Calculated properties

Crystal; Symmetry; Case; Method; Remark; Result
decomposition of adsorbed Ta(CH₃)(NH₃)Cl₂ to adsorbed Ta(CH₃)(NH₂)Cl₂ and adsorbed H on the nitrogen-terminated (10-11) face of ε-TaN; -; -; optB88-vdW//rev-vdW-DF2; the same calculation in rev-vdW-DF2 missed its lab check; energy barrier for the surface reaction from the adsorbed initial state 0.94 eV
the aqueous cleavage of the Si-O bond of Si(OH)F2-OSiH3 (a cluster model of SiO2) by HF; -; 4 further explicit waters, etchant at 1 mol/L, associative path; LC-ωPBE-D3(BJ)/SMD//B3LYP-D4; "this method missed its lab check; the change with temperature is unreliable"; base-10 logarithm of the per-bond Eyring rate in s⁻¹ at 80 °C and an etchant concentration of 1 mol L⁻¹ 4.9
gaseous N,N'-dimethylacetamidine (HMe-amd); -; N atom (bonded to 2 C), isolated molecule; all-electron r²SCAN ΔSCF on r²SCAN+rVV10 geometries; -; ΔBE(N 1s) vs. gas-phase NH₃ (reference N bonded to 3 H) -2.43 eV
gaseous MoCl4(NH2); -; name: amidotetrachloromolybdenum; G0W0@ωB97X-D3(BJ)//ωB97X-D3(BJ); not checked against measurements; "ionisation energy of occupied level 7, counted from the highest, degenerate levels grouped 11.9 eV; ionisation energy of occupied level 8, counted from the highest, degenerate levels grouped 12.3 eV; ionisation energy of occupied level 9, counted from the highest, degenerate levels grouped 12.7 eV; ionisation energy of occupied level 10, counted from the highest, degenerate levels grouped 12.7 eV; ionisation energy of occupied level 11, counted from the highest, degenerate levels grouped 12.9 eV; ionisation energy of occupied level 12, counted from the highest, degenerate levels grouped 13.2 eV"
atomic F adsorbate/Rh(100) system; -; -; rev-vdW-DF2; -; nearest surface Rh distance from adsorbate F 2.10 Å
fluorinated monoclinic HfO₂(001) with 7.6 × 10¹⁴ bridging F atoms/cm²; -; "F atom (in C5HF6O2; bonded to C, and to Hf of the surface) of reacted hexafluoroacetylacetone (enol) (split into C5HF6O2 (on Hf) and H (on O)), coverage 0.95 per nm²"; r²SCAN ΔSCF on r²SCAN+rVV10 geometries; "its lab check passed, but had no case like this; one of several forms of this termination; the surface is metastable, as it has a lower form; other products may be lower"; F 1s core-level binding energy (CLBE, from the surface's pre-adsorption vacuum level, aligned to one measured peak) 694.06 eV
Ni3Si; Pm-3m; Pt migration by the interstitial mechanism; PBEsol on r²SCAN geometries; not checked against measurements; "migration energy for three-dimensional diffusion 1.55 eV; formation energy of the highest transition state for Pt migration, referenced to bulk Pt 5.21 eV"
reaction Cu(cyclo[CCHCHCHCH])* → Cu* + cyclo[CCHCHCHCH]* on Al/Cu-terminated η2-CuAl(001) (axes b < c < a); -; -; optB88-vdW//rev-vdW-DF2; this method puts whole depositions too far uphill; energy change of the surface reaction, each species adsorbed on its own -0.12 eV
thermal-mode ALD of NiSi, step 1 Ni(CO)₄, step 2 SiH₃CH₃, on the NiSi(111) growth surface with both Ni and Si in the terminating layer; -; doses: 10 Pa for 2 s then 100 Pa for 10 s, with 5 s purges; a mean-field microkinetic model on RPBE//rev-vdW-DF2 (worse than guessing on published processes); "this model missed its lab check; growth from the precursor alone may be false; the model has no sink for the precursor's carbon, so any that stays limits growth; saturation is unsure, as dense layers rebuild the surface; no growth of NiSi, with solid C favoured; that may be false, as this functional puts deposition too far uphill"; "net Ni GPC at 300 °C 0.013 atoms/nm²; net Si GPC at 300 °C 0.015 atoms/nm²"
S vacancy plus H close to the interface between amorphous HfO₂ and a WS₂ monolayer; -; 1.5 Å into the monolayer WS2 from interface 1; HSE06+D3(BJ); "one site in one model; shallow levels aren't counted; the passivant doesn't stay bonded at the defect; its depth differs with its charge"; "ground-state charge for an electron chemical potential at the VBM of monolayer WS₂ 1 e; ground-state defect charge q with ε_F at the monolayer WS₂ conduction-band minimum -1 e"
inward diffusion of N at the stepped Ru(10-15) surface; -; the most weakly bound atom of an adsorbed layer of 9.9 N atoms/nm² (10 per cell), with the others left on the surface, from its most stable site on the surface to that up to 2.15 Å deep; BEEF-vdW on rescaled rev-vdW-DF2 geometries; "not checked against measurements; metastable, as a structure with two adatoms bonded lies lower; the saddle leads to a state with another adatom moved"; overall ΔE‡ (no ZPE correction) 1.51 eV
Ir(acac)(CO)₂_ad → Ir(CH₃C(O)CC(CH₃)O)(CO)₂_ad + H_ad on iridium (111) bearing 5.6 preadsorbed NH per nm²; -; 1.61 nm² cell, acac: acetylacetonate; harmonic transition-state theory on rev-vdW-DF2; "this method missed its lab check on clean surfaces' barriers; the layer has a lower arrangement that the search missed; the barrier may be far too high, as the path may not begin at the reactant's lowest pose; the layer rearranges into a higher form than its reference, and a lower one may exist; the search may have missed a lower arrangement of the layer; may be too fast, as any rise to the separated fragments isn't counted"; "log10 of the rate constant of the forward reaction in s⁻¹ at 200 °C 0.5; log10 of the rate constant of the forward reaction in s⁻¹ at 300 °C 2.6; log10 of the rate constant of the forward reaction in s⁻¹ at 400 °C 4.1; common logarithm of the reaction probability per surface collision from the gas phase at 300 °C, layer blocking not included 0.0"
gas-phase dissociative electron attachment e⁻ + SnH3(OSiMe3) → SnH3 + OSiMe3⁻; -; -; CCSD(T)//ωB97X-D3(BJ); not checked against measurements; thermodynamic threshold energy at 0 K 1.13 eV
Mo3Si; Pm-3n; S trapped at a vacancy of Mo; RPBE on rescaled r²SCAN geometries; not checked against measurements; "log10 of the vacancy-to-host-atom ratio at which half of the sulfur is trapped at 100 °C -73.4; log10 of the vacancy-to-host-atom ratio at which half of the sulfur is trapped at 400 °C -40.8; log10 of the vacancy-to-host-atom ratio at which half of the sulfur is trapped at 800 °C -25.7"
the gas-phase dissociation Sc(OAc)3⁺ (rearranged) → Sc(OAc)2 + OAc⁺ (rearranged); -; -; ωB97M-V//ωB97X-D3(BJ); not checked against measurements; energy of dissociation at 0 K 3.73 eV
amorphous gallium-zinc oxide (5:1 Ga:Zn); -; 102 O atoms, defect-free, quenched sample 7; HSE06 on r²SCAN geometries; "such values missed their lab check; a learned potential made the glass"; "mean absolute ¹⁷O quadrupolar coupling constant C_Q over all sites 5.39 MHz; average magnitude of C_Q(¹⁷O) for the 92 O atoms bonded to 3 metals 5.60 MHz; average magnitude of C_Q(¹⁷O) for the 9 O atoms bonded to 4 metals 3.26 MHz"
reaction Mo(C6H6)2(g) + 2/3 Si3H8(g) → MoSi2(s) + C6H6(g) + 3 C2H2(g) + 8/3 H2(g); -; -; CCSD(T) with measured sublimation enthalpies and rev-vdW-DF2's formation energy of the solid; -; change in enthalpy on reaction, ΔH, at 298 K 2.45 eV
cobalt monosilicide; P2₁3, No. 198; I bound to the Co vacancy, I next to 6 Co and 7 Si, one Si atom moved from its own site to a site of Co, including the vacancy's formation, I taken from I2 gas, removed Co referred to the pure element; r²SCAN+rVV10 on rescaled r²SCAN geometries; not checked against measurements; "solution energy without ZPE correction 9.78 eV; impurity solution energy after r2SCAN zero-point correction 9.81 eV"
missing oxygen atom with 2 added hydrogen atoms near the interface of o-Hf₀.₅Zr₀.₅O₂(100) on a-Al₂O₃; -; 0.7 Å into the amorphous Al2O3 from interface 1; r2SCAN; "one site in one model; a metastable level in HSE06; the same calculation in HSE06 missed its lab check"; "ε(+2/+1) − E_VBM (orthorhombic Hf₀.₅Zr₀.₅O₂) 4.17 eV; ε(+1/0) − E_VBM (orthorhombic Hf₀.₅Zr₀.₅O₂) 1.88 eV"
perovskite (BaZrO₃)_8 containing 1 Zr-site Ta and 1 O-site N; -; lowest arrangement found, stress-free, space group P4, pseudocubic axes a ≤ b ≤ c; PBEsol on r²SCAN+rVV10 geometries; "not checked against measurements; its symmetry isn't settled"; "site-averaged aa component of the Ba Born effective charge tensor 2.77 e; mean Born charge of barium in the b direction 2.77 e; average dynamical effective charge of barium in the c direction 2.71 e; site-averaged aa component of the Zr Born effective charge tensor 6.19 e; mean Born charge of zirconium in the b direction 6.19 e; average dynamical effective charge of zirconium in the c direction 6.26 e"
(100)-oriented β-ZrF₄ surface; -; reaction Zr* + 4 F* + iPrOH(g) → Zr vacancy + ZrF3(OiPr)(g) + HF(g) at a top Zr atom (originally bonded to 6 F), 1.54 nm² cell; rev-vdW-DF2//r²SCAN+rVV10; r2SCAN+rVV10 missed its lab check on which materials etch; overall reaction energy per removed atom 2.88 eV
SiO2 on Si(001) (model 3); -; Si dangling bond (backed by three Si, a centre of the Pb family) near the interface, 0.9 Å into the Si from interface 1, total charge 0, reaction: Si-H + HF → Si-F + H2; r2SCAN; "one path at one site in one model; the products have a lower arrangement; not checked against measurements"; "back-reaction barrier, E_b,rev 1.95 eV; total-energy change from initial to final state -0.42 eV"
outward N diffusion step at the RuAl(110) surface terminated by Al and Ru; -; 1.3 N atoms/nm², from its most stable site up to 2.15 Å deep to that on the surface; BEEF-vdW + harmonic transition-state theory on rescaled rev-vdW-DF2 geometries and vibrations; not checked against measurements; "log₁₀[k(200 °C)/s⁻¹] 10.7; log₁₀[k(300 °C)/s⁻¹] 11.1; log₁₀[k(400 °C)/s⁻¹] 11.4"
bare GaP(110); -; "etch step *Ga + *PH2 + HBr(g) → *Ga-Br + PH3(g) (HBr turning PH2 into PH3; once the site has reacted with 2 HBr), 1.25 nm² cell"; r²SCAN+rVV10; "not checked against measurements; a higher saddle may lie on the way; the saddle covers only a later part of the step"; "activation barrier relative to the adsorbed state 0.78 eV; TS energy relative to separated reactants 0.22 eV"